Simulation summary

ThGe in Fm-3m
functional: anisotropic Eliashberg theory in PBEsol
superconducting temperature by anisotropic Eliashberg theory: 0.0 K